[PBEsol's bands and phonons, by Fröhlich's formula] rock salt BaO [Fm-3m, no. 225]: Fröhlich coupling constant α of the more strongly coupled carrier = 4.6